DFT results

Crystal & Case & Method & Remark & Integrated IR absorption intensity per cell, polarised along the surface normal [km/mol] \\
\hline
uncovered (110) face of molybdenum & band of the rock of CH3 bonded to N (the 2nd highest in wavenumber of 4 such; one mode per cell) at the reacting site before the step NMe2* → NMe* + CH3* (earlier: NMe2 is adsorbed alone), cell covering 1.1 square nanometres & PBEsol & not checked against measurements & 0.0 \\